Computed values

1. Li3MgIn4 in P-4m2: PET-OMAD-S (machine-learned potential) volume 20.9 Å³/atom
2. Zn2Hg2S3Te in Pmmm: DFT (r2SCAN) volume 20.9 Å³/atom
3. hexagonal V-Pd-Ga compound VPdGa in #194: PET-OMat-S (machine-learned potential) (remark: not the ground state) volume 14.7 Å³/atom
4. monoclinic Mg-Cd-Hf-Pt compound Mg₃CdHf₄Pt₆ in #6: rVV10 volume 19.5 Å³/atom